Calculated properties

- CrNi₂Ir₂ (space group Immm): r²SCAN nearest neighbours (Ni–Ir) 2.52 Å, nearest neighbours (Cr–Ir) 2.61 Å
- Cs₃K₂NpF₉ (space group P-3m1): r²SCAN+U nearest neighbours (Np–F) 2.17 Å, nearest neighbours (K–F) 2.52 Å, nearest neighbours (Cs–F) 2.87 Å
- CaBiTeO₆ (space group P-31c): r²SCAN nearest neighbours (Te–O) 1.94 Å, nearest neighbours (Bi–O) 2.24 Å, nearest neighbours (Ca–O) 2.41 Å
- La₂Co₂Sn₂C (space group C2/m): r²SCAN nearest neighbours (Co–C) 1.71 Å, nearest neighbours (Co–Sn) 2.54 Å, nearest neighbours (La–C) 2.80 Å
- Zr₂MoRu (space group P4/mmm): r²SCAN nearest neighbours (Zr–Ru) 2.84 Å, nearest neighbours (Zr–Mo) 2.87 Å
- C₁₀H₁₄AgNO₆S (space group P2₁): r²SCAN+rVV10 nearest neighbours (O–H) 0.97 Å, nearest neighbours (N–H) 1.01 Å, nearest neighbours (C–H) 1.08 Å, nearest neighbours (C–C) 1.37 Å, nearest neighbours (C–N) 1.38 Å, nearest neighbours (O–S) 1.45 Å
- SrAu₆In₄ (space group P-6): r²SCAN nearest neighbours (Au–In) 2.67 Å, nearest neighbours (Au–Au) 2.85 Å, nearest neighbours (Sr–Au) 3.39 Å
- Co₃Bi₂Se₂ (space group C2/m): r²SCAN+rVV10 nearest neighbours (Co–Se) 2.28 Å, nearest neighbours (Co–Bi) 2.57 Å
- NaZnPOS₃ (space group P1): r²SCAN nearest neighbours (P–O) 1.54 Å, nearest neighbours (Zn–O) 2.01 Å, nearest neighbours (P–S) 2.04 Å, nearest neighbours (Na–O) 2.30 Å
- Tl₂PoBr₆ (space group P2₁/c): r²SCAN+rVV10 nearest neighbours (Po–Br) 2.77 Å, nearest neighbours (Tl–Br) 3.34 Å
- YThPd₂ (space group Amm2): r²SCAN nearest neighbours (Y–Pd) 2.97 Å, nearest neighbours (Pd–Pd) 2.98 Å, nearest neighbours (Th–Pd) 3.00 Å
- Au4Zn3 (space group R-3m): r²SCAN nearest neighbours (Au–Zn) 2.59 Å
- BaPbSn2Te4 (space group P2/m): r²SCAN+rVV10 nearest neighbours (Sn–Te) 3.16 Å, nearest neighbours (Pb–Te) 3.32 Å, nearest neighbours (Ba–Te) 3.40 Å
- K₂SrUCl₈ (space group P2/m): r²SCAN+U nearest neighbours (U–Cl) 2.61 Å, nearest neighbours (Sr–Cl) 2.77 Å, nearest neighbours (K–Cl) 2.99 Å
- KPN2 (space group I-42d): r²SCAN nearest neighbours (P–N) 1.63 Å, nearest neighbours (K–N) 2.75 Å
- Fe₄Ni₁₅Cu (space group P4/mmm): r²SCAN nearest neighbours (Fe–Ni) 2.45 Å, nearest neighbours (Ni–Cu) 2.48 Å, nearest neighbours (Ni–Ni) 2.48 Å
- K2Mn(SO4)2·4H2O (space group P-1): r²SCAN+U nearest neighbours (H–O) 0.98 Å, nearest neighbours (S–O) 1.46 Å, nearest neighbours (Mn–O) 2.13 Å, nearest neighbours (K–O) 2.72 Å
- Ti₂Pd₂Cu₂GaAl (space group P-4m2): r²SCAN nearest neighbours (Pd–Al) 2.63 Å, nearest neighbours (Ti–Pd) 2.63 Å, nearest neighbours (Ti–Cu) 2.64 Å, nearest neighbours (Cu–Ga) 2.65 Å
- LaCo₅ (space group Cmmm): r²SCAN nearest neighbours (Co–Co) 2.41 Å, nearest neighbours (La–Co) 2.94 Å
- BiCu3O2(SeO3)2Br (space group Pmmn): r²SCAN+rVV10 nearest neighbours (Se–O) 1.69 Å, nearest neighbours (Cu–O) 1.92 Å, nearest neighbours (Bi–O) 2.27 Å, nearest neighbours (Cu–Br) 3.09 Å
- Mg₂Au₆Al (space group P4₂/mnm): r²SCAN nearest neighbours (Au–Al) 2.63 Å, nearest neighbours (Mg–Au) 2.75 Å
- PdCu₅Si₂ (space group Immm): r²SCAN nearest neighbours (Cu–Si) 2.39 Å, nearest neighbours (Pd–Si) 2.56 Å
- Mo3NiPtN (space group P213): r²SCAN nearest neighbours (Mo–N) 2.09 Å, nearest neighbours (Ni–Pt) 2.52 Å
- LaAgAl₂ (space group Cmcm): r²SCAN nearest neighbours (Ag–Al) 2.57 Å, nearest neighbours (La–Ag) 3.40 Å